First-principles data

Crystal  Symmetry  System  Method  Remark  Result
ordered Hf$_{0.5}$Ti$_{0.5}$Ga$_2$  Pmmm  -  PET-OMat-S (machine-learned potential)  -  E$_f$ -0.29 eV per atom
NiLa$_2$SiSe$_6$  P4/mmm  at 5 GPa  r²SCAN  -  near-Fermi-level density of states (DOS, window half-width ≈ 0.2 eV) 0.367 states/eV per atom
TiKOTe  Pmm2  ε$_{biax}$ = +2% in the (010) plane, all other strains zero  PBE  -  near-Fermi-level density of states (DOS, window half-width ≈ 0.2 eV) 0.568 states/eV per atom; average v$_F$ 1.739 10⁵ m/s; spin polarisation near the Fermi level 81.44 %; maximum local spin moment 0.894 μ_B; strain energy per atom 5.705 meV/atom; average in-plane stress (σ$_{xx}$ + σ$_{yy}$)/2 (tensile > 0) 1.652 GPa
potassium aluminum tantalum oxide (KAl$_2$TaO$_6$)  P4mm  -  PBE  doubtful: the gap is so narrow that the bands may be inverted  CBM effective mass 0.38 m0
ordered Mg$_{0.25}$Cd$_{0.25}$Zn$_{0.5}$O  P3m1  P3m1 atomic arrangement with 10% mixed pairs  PBEsol  -  E$_f$ -1.65 eV per atom
MgO  Fm-3m  -2.4% biaxial strain in the (111) plane  PET-OMAD-S (machine-learned potential)  -  strain energy per atom 14.19 meV/atom; average in-plane stress (σ$_{xx}$ + σ$_{yy}$)/2 (tensile > 0) -10.39 GPa
2H-WSe$_2$  P6$_3$/mmc  uniaxial strain ∥ [1$\bar{1}$00]: +1.6%  MACE-MPA-0+D3(BJ) (machine-learned potential)  -  strain energy per atom 2.917 meV/atom; applied uniaxial stress (σ > 0 for tension) 2.776 GPa
Pd$_2$AuAg intermetallic  Pmm2  -  EAM (force field)  -  VRH shear modulus G 39.51 GPa; E$_{Hill}$ 109.7 GPa; VRH Poisson's ratio 0.388; polycrystalline longitudinal sound velocity 3.983 km/s; S-wave velocity of the polycrystalline material 1.704 km/s; elastic Debye temperature θ$_D$ 228.5 K
Re$_3$CuZn$_4$ intermetallic  Im$\bar{3}$m  -  MS2  doubtful: it includes the strain energy of another functional's geometry  E$_f$ 0.47 eV per atom
lithium chromium iron oxide (Li$_4$Cr$_3$FeO$_8$)  C2  -  PBE+U  -  E$_f$ -2.30 eV per atom
PtReS$_2$Te$_2$  Imm2  +2% isotropic strain within the (100) plane  rSCAN  -  near-Fermi-level density of states (DOS, window half-width ≈ 0.4 eV) 0.434 states/eV per atom
CoSb$_2$Te$_4$  -  sheet  PBE  -  spin polarisation near the Fermi level 65.26 %; maximum local spin moment 0.914 μ_B